Calculations on an In atom (bonded to 5 O; 3.50 Å from the defect) at interstitial H (charge -1; as H on metal; nearest metals In at 1.7 Å, In at 2.2 Å, Zn at 2.3 Å, Zn at 3.4 Å and In at 3.5 Å) in non-crystalline In–Ga–Zn oxide with [In]:[Ga]:[Zn] = 10:1:1 with LAK on r2SCAN geometries (remark: such values missed their lab check, which had only other elements; a learned potential made the glass; usually not the lowest form at this charge; includes a lasting rearrangement of the glass) yield a C_Q (e²qQ/h) of ¹¹⁵In of -151 MHz.